Computed values

With HSE06, we obtain for the Co₄AgSe₈ (001) surface (F4̄3m, No. 216) (film 5.0 angstroms in thickness) (remark: doubtful: it includes the strain energy of another functional's geometry) a surface energy σ of 0.68 J/m2.
Calculations on a sheet of B2S2O9 (C2) (2 layers) with HSE06+D3 yield an electron affinity (EA) of 1.56 eV.